- monoclinic ZrO2 (space group P21/c), Al on Zr's site next to Cl on O's site, charge -1, spin 1/2, on the O site with 3 Zr at a mean 2.09 Å, about C1 symmetry, nucleus: Zr with 6 O at 2.11 to 2.29 Å and 1 Cl at 2.52 Å, with the most spin: DD-PBE0 on HSE06 geometries (remark: hardly checked against measurements for such a metal; much of the isotropic part may be the PAW potential's error; the isotropic part is numerically unsure by about 3 MHz; the orbital term is left out, and may be large; the isotropic part lacks core polarization) isotropic ⁹¹Zr hyperfine coupling a 58.6 MHz